Simulation summary

CaO₆Ti₂Zn (P4₂mc, #105) by DFT (r2SCAN) -> theoretical Kane energy at the minimum direct band gap 0.00 eV
NaSeTl (F4̄3m, #216) by DFT (r2SCAN) -> net magnetic moment μ 0.00 μB per atom
Ag₃O₄ (Cmmm, #65) by DFT (r2SCAN) -> largest atomic magnetic moment 0.52 μ_B, magnetization 0.00 T, magnitude of the spin polarisation of the Fermi-level density of states 0.0 %, energetic preference for ferromagnetism over the lowest-lying alternative ordering -20 meV per magnetic atom
Ti2BeAlB (Pmma) by DFT (r2SCAN) -> mean atomic volume 12.2 Å3/atom